Calculated properties

[optB86b-vdW] Rh4NiPt3Ge4 in P-43m: formation enthalpy = -0.37 eV/atom